low-density non-crystalline InGaZnO4 (mass density 4.75 g/cm³), O atom (bonded to 1 In, 1 Ga and 1 Zn; to 2 In, 1 Ga and 1 Zn without the defect; 2.78 Å from the defect) at an O vacancy holding one H (charge -1; as H on metal; the missing O was bonded to 2 In and 1 Ga; nearest metals Ga at 1.7 Å, In at 1.9 Å, Ga at 3.3 Å, Zn at 3.6 Å and In at 3.7 Å); LAK on r2SCAN geometries (remark: such values missed their lab check; a learned potential made the glass; it may ionize in a larger cell; metals trap two of the electrons, and in HSE06 such forms are almost never as stable as charge +1); nuclear quadrupole coupling constant C_Q of ¹⁷O 3.92 MHz